DFT results

Task: estimate the PBEsol ΔSCF on r2SCAN+rVV10 geometries result for a surface In atom (bonded to 5 O, and to N of the adsorbate; 0.9 Å below the adsorbate-free surface's top heavy atom; one of 2 alike) beside intact adsorbed Hf(NEtMe)4 on bare bixbyite In2O3(111) (coverage 0.56 per nm²) (remark: its lab check passed, but had no case like this).
Answer: core-level In 3d5/2 binding-energy shift (relative to the substrate's own line) 0.06 eV